DFT results

[r2SCAN] double perovskite Sr2YOsO6: average partial charge on strontium by Bader partitioning = 1.62 e, average partial charge on yttrium by Bader partitioning = 2.19 e, average partial charge on osmium by Bader partitioning = 2.35 e, average partial charge on oxygen by Bader partitioning = -1.30 e
[r2SCAN] ScAsO4·H2O (No. 2): As quadrupolar coupling magnitude = 22.0 MHz, frequency of the uppermost As NQR line = 11.7 MHz
[r2SCAN] ScPtZn2 (No. 59): formation energy from the elements = -0.76 eV/atom
[r2SCAN] CaCuAgSi2 (No. 119): g(EF) = 0.26 per eV per atom
[r2SCAN] AgIn4SnS8 (R3m): rigidity modulus = 19.3 GPa, E-modulus = 52.9 GPa, Poisson ratio (ν) = 0.37, density = 4.78 g cm⁻³, bulk modulus of elasticity = 68.1 GPa, universal elastic anisotropy index = 1.5
[r2SCAN+rVV10] C13H20O3 (No. 2): hull distance = 110 meV per atom, cohesive energy = 4.60 eV/atom, density = 1.34 g cm⁻³
[r2SCAN+U] Ce4AmO9 (No. 44): ρ × λ (worst axis) = 520 ×10⁻¹⁶ Ω m², current spin polarisation P = 100 %
[HSE06] NiCo2Te6 (No. 162): calculated SOC-corrected band gap = 0.00 eV
[r2SCAN] MgVRhIr (No. 99): avg. spin mag. moment per V (own + induced) = 0.89 μB
[r2SCAN] Ba3Ti3O6(BO3)2 (No. 189): EFG Vzz (Ba) = 12.5 ×10²¹ V/m², ηQ(Ba) = 0.91, Ba quadrupolar coupling magnitude = 71.4 MHz, frequency of the uppermost Ba NQR line = 40.4 MHz, EFG Vzz (Ti) = -4.97 ×10²¹ V/m², ηQ(Ti) = 0.24
[r2SCAN] palladium antimonide (PdSb) (No. 11): ε2^inter(0.5 eV) = 60, ε2^inter(0.75 eV) = 56, ε2^inter(1 eV) = 43, ε2^inter(1.25 eV) = 31, ε2^inter(1.5 eV) = 28, ε2^inter(2 eV) = 19
[r2SCAN+rVV10 shifted to the HSE06 gap] Tl2CeAcS4 (No. 10): long-wavelength refractive index = 2.29, ε∞ = 5.27, n(589 nm) = 2.38, Δn(λ → ∞) = 0.006, 589 nm birefringence = 0.008, Vd = 21
[r2SCAN] HfZn2Sn (No. 123): rigidity modulus = 60.2 GPa, E-modulus = 152 GPa, Poisson ratio (ν) = 0.26, density = 9.99 g cm⁻³, bulk modulus of elasticity = 106 GPa, universal elastic anisotropy index = 0.01
[r2SCAN+rVV10] RbAgYCl5 (No. 15): hole effective mass mh* at 2° from the (100) normal = 2.6 m0, b-axis hole mass mh,b = 3.5 m0, mh at 2° to [001] = 4.6 m0
[r2SCAN] SrPbBr2F2 (P4mm): F 2p PDOS per atom integrated over occupied states = 5.7, mean energy of the filled fluorine 2p states measured from the valence band edge = -3.38 eV
[r2SCAN+rVV10] C15H17N3 (P-1): hole effective mass along [01−1] = 4.3 m0, effective mass of holes at an angle of 8° to [1−1−1] = 36 m0